Calculated properties

CCSD(T) (Psi4, basis: cc-pV(T+d)Z) predicts that the oxidative addition of the H$_3$Si–SiH$_3$ bond to CHCl has a product energy relative to separated reactants of -376.33 kJ/mol.

CCSD(T) (Psi4, basis: cc-pV(T+d)Z) predicts that the insertion of SiH$_2$ into the ClH$_2$Si–Cl bond has a product energy relative to separated reactants of -204.16 kJ/mol.

HSE06 (PySCF) gives the insertion of SiH(OH) into the H$_3$Si–Cl bond a product energy relative to separated reactants of -195.57 kJ/mol.

ωB97M-V (PySCF) predicts that the oxidative addition of the H$_3$C–SiH$_2$CH$_3$ bond to BCl has a product energy relative to separated reactants of -245.63 kJ/mol.

ωB97M-V (PySCF) predicts that the oxidative addition of the H$_3$Si–SiH$_2$F bond to B(OH) has a product energy relative to separated reactants of -176.84 kJ/mol.

CCSD(T) (PySCF, basis: cc-pV(T+d)Z) gives the oxidative addition of the H$_3$C–SiH$_3$ bond to AlCl a product energy relative to separated reactants of -63.93 kJ/mol.

MP2 (PySCF, basis: jun-cc-pV(Q+d)Z) gives the oxidative addition of the H$_3$Si–SiH$_2$Cl bond to GeH$_2$ a product energy relative to separated reactants of -197.46 kJ/mol.

ωB97M-V (PySCF, def2-TZVPD) gives the oxidative addition of the H$_3$Si–NH$_2$ bond to SiH$_2$ a product energy relative to separated reactants of -210.18 kJ/mol.

CCSD(T) (PySCF, basis: cc-pV(T+d)Z) gives the oxidative addition of the H$_3$Si–OH bond to SiF$_2$ a product energy relative to separated reactants of -161.53 kJ/mol.

ωB97M-V (PySCF, def2-TZVPD) predicts that the oxidative addition of the H$_3$Si–NH$_2$ bond to SiHCl has a product energy relative to separated reactants of -192.85 kJ/mol.

CCSD(T) (PySCF, basis: cc-pV(T+d)Z) predicts that the insertion of AlF into H3Si-PH2 has a product energy relative to separated reactants of -78.99 kJ/mol.

CCSD(T) (PySCF, basis: cc-pV(T+d)Z) gives the oxidative addition of the H$_3$Si–SiH$_2$Cl bond to Al(OH) a product energy relative to separated reactants of -64.74 kJ/mol.

MP2 (Psi4, basis: jun-cc-pV(Q+d)Z) gives the insertion of SiH(OH) into H3CH2Si-SH a product energy relative to separated reactants of -191.34 kJ/mol.

ωB97M-V (PySCF, def2-TZVPD, basis: jun-cc-pV(T+d)Z) predicts that the oxidative addition of the H$_3$Si–OH bond to GaH has a product energy relative to separated reactants of -46.83 kJ/mol.

ωB97M-V (PySCF) predicts that the oxidative addition of the H$_3$Si–SiH$_2$OH bond to B(OH) has a product energy relative to separated reactants of -180.63 kJ/mol.

MP2 (Psi4, basis: jun-cc-pV(Q+d)Z) predicts that the insertion of Al(NH2) into H3C-SiH3 has a product energy relative to separated reactants of -100.54 kJ/mol.

CCSD(T) (Psi4, basis: cc-pV(T+d)Z) gives the oxidative addition of the H$_3$C–GeH$_3$ bond to SiH(CH$_3$) a product energy relative to separated reactants of -244.55 kJ/mol.

r2SCAN (PySCF) predicts that the insertion of GaF into the H$_3$Si–F bond has a product energy relative to separated reactants of 28.51 kJ/mol.

ωB97M-V (PySCF, def2-TZVPD, basis: jun-cc-pV(T+d)Z) predicts that the oxidative addition of the H$_3$Si–OCH$_3$ bond to GaH has a product energy relative to separated reactants of -43.69 kJ/mol.

MP2 (PySCF, basis: jun-cc-pV(Q+d)Z) gives the oxidative addition of the H$_3$Si–NH$_2$ bond to GeH$_2$ a product energy relative to separated reactants of -116.06 kJ/mol.